Computed values

formula; space group; system; functional; remark; ΔQ (+2/+1) [amu^½ Å]; peak atomic displacement for the +2/+1 charge-state pair [Å]
monoclinic HfO₂; P2₁/c; Co atom occupying a Hf lattice site (CoHf), net spin 3 μB at charge +2 and 2 μB at charge +1, in a metastable form at charge +1; DFT-r2SCAN; "the same atoms are lower as another defect; the spin is unsure; one charge would lose its carrier to a band"; 2.42; 0.20